DFT results

With DFT (r2SCAN), we obtain for the recoil ejection of O from the surface of bare anatase TiO2(001) (O recoil perpendicular to and away from the surface, site 0.92 Å below the outermost atom, 3 O–Ti surface bonds, cell area 1.28 nm², 0 K) a pre-kick mean O-Ti bond length to the surface of 1.95 angstrom, a q(O) of the kicked atom (Bader partitioning, before recoil) of -1.15 e and an average Bader charge on the bonded Ti neighbours prior to recoil of 2.24 e.